Simulation summary

Rh$_{2}$Y$_{5}$Ge in I4/mcm | r2SCAN meta-GGA | 400–700 nm absorption cross section per volume of a sphere in water in the small-particle limit 17 μm²/μm³ | 700–1350 nm absorption cross section per volume of a sphere in water in the small-particle limit 5.8 μm²/μm³
ScMgAu4Al2 in R-3m | r2SCAN meta-GGA | orbital-resolved DOS at E$_{F}$ for Sc 3d (eV⁻¹ per Sc atom) 0.88 | orbital-resolved DOS at E$_{F}$ for Au 5d (eV⁻¹ per Au atom) 0.087 | orbital-resolved DOS at E$_{F}$ for Al 3p (eV⁻¹ per Al atom) 0.46
In$_{3}$Pd$_{2}$Y$_{2}$ in C2/m | r2SCAN meta-GGA | V/N 22 Å^3/atom
ScGe in Immm | r2SCAN meta-GGA | D(E$_{F}$) 0.55 per eV per atom